Simulation summary

orthorhombic RbSb (Cmmm) was studied in r²SCAN+rVV10, where its volumetric mass density equals 4.28 g/cm^3, its cohesive energy (E_coh) equals 2.25 eV/atom and its Fermi-level density of states equals 0.027 per eV per atom. In the lab, RbSb (P212121) shows a density of 4.08 g/cm³ (X-ray).

Within r²SCAN+U+rVV10, monoclinic VCoO₄ (P2/c) is found to have a volumetric mass density of 5.37 g/cm^3 and a ΔE vs. competing phases of 52 meV atom⁻¹.